formula; symmetry; case; theory; remark; result
Y2ScAg (110); P4/mmm; 9.9 Å thick film; HSE; -; work function φ 2.9 eV
PoSe3; Im-3m; -; PET-MAD-S 1.6 (machine-learned potential); -; bulk modulus K 66 GPa
hexagonal GaTe; P6_3/mmc; lead on the tellurium site, 1 of 16 replaced; r2SCAN+D3(BJ); doubtful; ΔE_sub 2.3 eV
Ruddlesden-Popper Ba2SnO4; I4/mmm; cobalt on the tin site, 1 of 5 replaced; GGA-PBEsol; -; "net spin magnetisation per cell 1 Bohr magnetons; maximum local spin moment 0.757 Bohr magnetons"
D019 Ni3In; -; gold on the nickel site, 1 of 18 replaced; LDA; doubtful; "spin polarization near the Fermi level -9.76 %; net spin magnetisation per cell 1.559 Bohr magnetons"
AsP; P2_1/m; lead on the arsenic site, 1 of 16 replaced; HSE06+D3(BJ); -; electronic DOS in a window of about ±0.4 eV centered on the Fermi energy 0.086 states/eV per atom
Ta3NbS8; Imm2; -; PET-OMat-S (machine-learned potential); doubtful: it includes the strain energy of another functional's geometry; formation energy from the elements -1.0 eV per atom
RhZn2Ga (0001); P6_3/mmc; 7.9 Å thick film; HSE; -; calculated electronic band gap 0.0 eV
ZrCoSi; Pnma; tantalum on the zirconium site, 1 of 8 replaced; rev-vdW-DF2; -; electronic DOS in a window of about ±0.4 eV centered on the Fermi energy 0.697 states/eV per atom
Ga8P5Sb3; R3; neutral phosphorus vacancy (site 2 of 3), vs. pure elements, 32 atoms/cell; PET-MAD-S 1.6 (machine-learned potential); -; E_f 1.7 eV
PbZrF6 (110); Cmme; 9.3 Å thick film; HSE; -; "average nearest-neighbor distance 2.088 angstrom; film thickness t from the outermost nuclear positions 8.760 angstrom; smallest interatomic separation 1.951 angstrom"
MgFe4Sn6; I-42m; -; HSE; -; calculated electronic band gap 0.0 eV
Cu2InSe2S; Cc; neutral sulfur on the selenium site (next to 2 Cu and 2 In), 36 atoms/cell; LDA; -; electronic DOS in a window of about ±0.4 eV centered on the Fermi energy 0.474 states/eV per atom
GdPtSi; -; (110)-cut slab, ≈7 Å thick, Pt → Ni substitution at the outermost Pt sites; HSEsol; -; net magnetic moment μ 2.5 μB/atom
CdZn7S6Te2; P3m1; neutral zinc interstitial, vs. pure elements, 48 atoms/cell; HSE; -; E_f 2.5 eV
In3AlP4; R-3m; (11-20) surface, 7.6 Å film; r²SCAN; -; "average nearest-neighbor distance 2.531 angstrom; film thickness t from the outermost nuclear positions 6.538 angstrom; smallest interatomic separation 2.301 angstrom"
Pd2P; Cmc2_1; -; r²SCAN; -; volume per atom 15 Å^3/atom
BaPt2GeBi (010); P2_1/m; 9.3 Å thick film; HISS+SOC; -; calculated electronic band gap 0.0 eV
M-type LuTaO4; C2/c; Mn substituting for Lu, 1 in 4; r2SCAN+rVV10; -; ΔE_sub 6.3 eV
Hf4CoP; P4/mcc; -; PBEsol+DMFT; -; calculated electronic band gap 0.0 eV
LaPdGaAl; R3m; -; r2SCAN+SOC; -; volume per atom 22 Å^3/atom
Hf2TiCrC4 (010); C2/m; 7.8 Å thick film; r²SCAN; doubtful; surface energy per unit area 3.3 J/m2
CuAlTiS4; Imma; neutral sulfur vacancy (next to 1 Al, 1 Cu and 2 Ti), 28 atoms/cell; r²SCAN; -; electronic DOS in a window of about ±0.4 eV centered on the Fermi energy 0.340 states/eV per atom
Na3Pb2Cl8; P-1; -; PBEsol+D3; -; electronic DOS in a window of about ±0.4 eV centered on the Fermi energy 0.322 states/eV per atom
MoCoGe; Pnma; (001) surface, 6.9 Å film; r²SCAN; -; "average nearest-neighbor distance 2.381 angstrom; film thickness t from the outermost nuclear positions 5.997 angstrom; smallest interatomic separation 2.275 angstrom"
Zr5C4N; C2/m; germanium on the carbon site (site 2 of 2), 1 of 12 replaced; LDA; -; electronic DOS in a window of about ±0.4 eV centered on the Fermi energy 0.217 states/eV per atom
WFe2Al; P4/mmm; -; PBEsol+DMFT; -; "largest persistent d-electron local moment in the paramagnet 0.363 Bohr magnetons; instantaneous d-shell moment (maximum over sites) 1.725 Bohr magnetons; quasiparticle mass enhancement 1/Z 1.494"
Ca2Pd2Cu; Fdd2; -; vdW-DF-cx; -; electronic DOS in a window of about ±0.2 eV centered on the Fermi energy 0.373 states/eV per atom
Sr2TaNb4CO8; Fmm2; middle impurity pair; r²SCAN; -; electronic DOS in a window of about ±0.4 eV centered on the Fermi energy 0.175 states/eV per atom
ScSe5; Cmcm; nanosheet, 2-layer stack; r2SCAN+D3(BJ); -; "average nearest-neighbor distance 2.507 angstrom; thickness t measured between outermost atomic centres 12.85 angstrom; average spacing between adjacent layers 7.153 angstrom"
Ag2GeTe3 (110); Cmc2_1; 6.6 Å thick film; HSE; -; surface energy per unit area 0.2 J/m2
RbMnP; P4/nmm; (100) surface, 13.4 Å film; HSE; -; net magnetic moment μ 1.2 μB/atom